triclinic Bi4O5F2 in P-1, No. 2 by r²SCAN → distance to the next valence band 0.89 eV
V2OF4 in C2/c by r2SCAN+U → energy above hull 68 meV/atom, density 3.93 g/cm³